Simulation summary

gaseous Mg(EtCp)F, name: (ethylcyclopentadienyl)fluoromagnesium; ωB97M-V//ωB97X-D3(BJ); Mg 3s AO contribution to the excess-electron MO (optimized anion): 65 %; fraction of the excess-electron orbital not spanned by the occupied free-atom shells at the anion equilibrium geometry: 28 %; excess-electron orbital RMS radius (optimised anion): 2.7 angstrom